formula, functional, result
single Sb_N substitution 4.8 Å below the N-terminated (10-11) surface of ε-TaN, rev-vdW-DF2, Sb z-coordinate relative to the top atoms of the clean slab (positive towards vacuum) -4.71 Å; off-site relaxation distance of antimony 0.27 Å; shortest d(Sb–Ta) 2.41 Å; shortest d(Sb–N) 2.80 Å; Bader effective charge of Sb -0.57 e; largest shift in a host atom's position 0.54 Å
Sb substituting for one Ru atom in the top layer of the Al/Ru-terminated RuAl(110) surface, rev-vdW-DF2, Sb z-coordinate relative to the top atoms of the clean slab (positive towards vacuum) 0.60 Å; off-site relaxation distance of antimony 0.62 Å; shortest d(Sb–Al) 2.81 Å; shortest d(Sb–Ru) 2.91 Å; Bader effective charge of Sb -0.56 e; largest shift in a host atom's position 0.21 Å